| Crystal | Theory | Remark | Result |
|---|---|---|---|
| Ga on amorphous SiO2 | DFT-r2SCAN | a learned potential made the glass | effective gate work function φm,eff 4.19 eV; work function Φ of the detached electrode 4.29 eV; ideal work of separation with unrelaxed surfaces 0.169 J m⁻² |
| InSb (110)/PrN (100) | r2SCAN+rVV10 | - | work of separation 0.580 J m⁻²; shortest nearest-neighbor distance across the interface 2.22 Å; interfacial dipole 1.61 eV |
| RbTbS2 (0001) on a NaHoS2 (0001) substrate | r2SCAN+rVV10 with HSE06 band edges | 4f levels left out | valence band lineup (RbTbS2 measured from NaHoS2) -0.0371 eV; conduction band lineup (RbTbS2 measured from NaHoS2) -0.0223 eV |
| Rb2O (100)/AlSb (110) | r2SCAN+rVV10 | - | work of separation 0.330 J m⁻²; shortest nearest-neighbor distance across the interface 3.60 Å; interfacial dipole -2.75 eV |
| Ta (100) contact to AgScO2 (01-12) | r2SCAN+rVV10 with HSE06 band edges | this method failed a lab check: a barrier's change between two metals on one substrate | n-type Schottky barrier height 0.302 eV; p-type Schottky barrier height 3.22 eV |
| rock-salt NbN (100)/NaScO2 (10-14) | r2SCAN+rVV10 | this method failed a lab check: work of separation | work of separation 2.53 J m⁻² |
| Mg (10-11) contact to bixbyite-type Pr2O3 (110) | r2SCAN+rVV10 with HSE06 band edges | this method failed a lab check: a barrier's change between two metals on one substrate; 4f levels left out | n-type Schottky barrier height 1.09 eV; p-type Schottky barrier height 3.96 eV |
| BaMg2As2 (0001) on an Ag2SO4 (001) substrate | r2SCAN+rVV10 with HSE06 band edges | - | valence band lineup (BaMg2As2 measured from Ag2SO4) 1.67 eV; conduction band lineup (BaMg2As2 measured from Ag2SO4) 0.0858 eV |